[r2SCAN meta-GGA] an extra Ni atom in amorphous AlN, mean over cells' lowest sites (remark: not checked against measurements; a learned potential made the glass): transition level above valence band (+2/+1) = 0.37 eV, transition level above valence band (+1/0) = 1.14 eV
[LDA on r²SCAN+rVV10 geometries] wurtzite-phase Al0.67Sc0.33N(0001) layer between two molybdenum (110) contacts held at the same potential, 8 cation planes thick, ordered alloy with zigzag chains of the rarer cation, bcc Mo strained to fit the film, abrupt single-domain model, with 1 N removed and 1 O added for each outermost cation at its top interface, polarized toward the top interface (remark: not checked against measurements; includes any change in the interface's reconstruction): energy change from the stoichiometric interface (relative to N2 and O2 at 0 K, uncorrected) = -2.77 eV per N replaced